With RPBE on r2SCAN geometries, we obtain for amorphous Ru₇₀Ta₃₀ with one added In atom (relaxed from the largest voids, mean over sites) (remark: the same calculation in r2SCAN missed its lab check; a learned potential made the glass; other atoms move most in some hops; single hops understate the barrier to diffusion) a smallest single-jump activation barrier of 1.67 eV.

Calculations on the Al_Si–C_Si center in β-Si₃N₄ (in its lowest form at each charge) with r2SCAN (remark: the pair may not be bound; the supercell may bias an open shell's anisotropy; not checked against measurements) yield a change in formation energy per unit tensile biaxial strain in the (001) plane for charge state -2 with the Fermi level at the valence band maximum of 122 meV/%, a rate of change of the formation energy with uniaxial-stress tensile strain along [100], q = -2, Fermi energy at the valence band edge, lowest value over orientations of 0 meV/% and a formation energy change per unit tensile strain under [100] uniaxial stress, highest value over orientations, q = -2, E_F at the valence band maximum of 76 meV/%.

With CCSD(T)//ωB97X-D3(BJ), we obtain for the gas-phase protolysis Ta(CH3)3Cl2 + CH3C(O)OH → Ta(CH3C(O)O)(CH3)3Cl + HCl (remark: the same calculation in ωB97M-V missed its lab check on transition metals' reaction enthalpies) an enthalpy of reaction at 298 K of -2.9 kJ/mol.

Calculations on substitutional Cu on the Si site at the interstitial-type Frank partial dislocation in cubic Si (Fd-3m) (Burgers vector 1/3⟨111⟩, line along ⟨110⟩, fault plane (111), core structure: 5/7 ring, with every atom fourfold, one defect per 15.4 Å of line) with HSE06 on r2SCAN geometries (remark: the same calculation in r2SCAN missed its lab check) yield a defect–dislocation binding energy at E_F = E_V + 0.19 eV, positive for attraction of 2.12 eV and a defect–dislocation binding energy at E_F = E_V + 0.8 eV, positive for attraction of 2.38 eV.

Calculations on MoCl₅ adsorbed on the clean p(2×2) Si₀.₅Ge₀.₅(100) surface with buckled dimers (coverage 0.82 per nm², reacted: split into MoCl3 (on Ge and Si) and 2 × Cl (on Si), 2 Mo-Cl bonds opened) with HSE06-D3//r2SCAN+rVV10 (remark: the same calculation in r2SCAN+rVV10 missed its lab check; one random arrangement of the alloy; other products may be lower) yield an E_ads for reactive adsorption from the gas phase (negative if exothermic) of -4.87 eV.

Calculations on gas-phase ligand exchange between SnH₂(CH₃)₂ and SiH₄ to form SnH₃(CH₃) and SiH₃CH₃ with CCSD(T)//ωB97X-D3(BJ) (remark: not checked against measurements) yield an enthalpy of reaction at 298 K of -11.4 kJ/mol.

With optB88-vdW on rev-vdW-DF2 geometries, we obtain for an ordered monolayer of the alcohol C8H18O (R-OH → RO* + H*, R = octyl, H* on a surface anion) on clean (-111) surface of monoclinic ZrO₂ (2.25 molecules per nm², 1 per cell) (remark: this kind of calculation missed its lab check; such changes were mostly too negative) a work function change upon coating (vacuum level shift, no band bending) of -1.05 eV.

With DD-r2SCAN + one-dimensional multiphonon theory with HSE06 coupling, we obtain for Ge on Ga's site next to a vacancy of Ga in wurtzite GaN (P63mc) (net spin 2 μB at charge 0 and 1 μB at charge -1) (remark: the carrier changes its orbital on the way; from an extrapolated curve; such values missed their lab check badly, and real capture can be far faster) an electron capture cross-section σ_n at 300 K via direct multiphonon emission, defect charge q = 0 before capture of 9.8e-23 cm².

Calculations on SiH₃SiH₂ adsorbed on the (211) surface of iridium precovered with 1.6 hfac per nm² (1.82 nm² cell, hfac: hexafluoroacetylacetonate) with rev-vdW-DF2 (remark: a bond is so stretched that an adsorbate may be little more than its pieces) yield a shortest Si–Ir bond length between adsorbate and surface of 2.35 Å, a shortest H–Ir bond length between adsorbate and surface of 1.64 Å, a length of the longest Si-H bond within the adsorbed species of 1.50 Å and a r(Si–Si) within the adsorbate of 2.35 Å.

With r2SCAN, we obtain for a Zn atom (bonded to 4 O; 2.98 Å from the defect) at interstitial H (charge +1; as a hydroxyl; nearest metals In at 2.5 Å, In at 2.5 Å, In at 2.7 Å, Zn at 3.0 Å and In at 3.3 Å) in a-InGaZnO (In:Ga:Zn = 2:1:2) (remark: such values missed their lab check; a learned potential made the glass) a zinc-67 quadrupolar coupling C_Q of 24.5 MHz and an asymmetry parameter of the nuclear quadrupole interaction of 0.13.

Calculations on subsurface interstitial O under the Si-terminated NbSi2(10-12) surface (the most weakly bound atom of an adsorbed layer of 4.9 O atoms/nm² (5 per cell), with the others left on the surface, most stable site 2.15 to 4.3 Å deep) with rev-vdW-DF2 yield an O–Nb NN distance of 2.28 Å.

With PBEsol ΔSCF on HSE06 geometries, we obtain for a Hf atom (bonded to 5 O at 2.03 to 2.37 Å and 1 N at 2.12 Å; bonded to the added N; 0.5 Å into the amorphous HfO2 from the interface) at an O vacancy with added N (charge -1; at the interface) in a stack of all-amorphous HfO₂-on-In₂O₃ stack (remark: atoms' shifts narrowly missed their lab check; one small model of the interface; the frozen core made Hf's shifts 21% too large in test molecules) a core-level shift (CLS) of Hf 4f from its mean binding energy inside the pristine (defect-free) amorphous HfO₂ of -0.67 eV, a Hf 4f ΔBE (initial-state part, ref. mean BE inside a-HfO₂ without the defect) of -0.52 eV and a Hf 4f CLS, screening part (ref. mean line inside defect-free a-HfO₂) of -0.15 eV.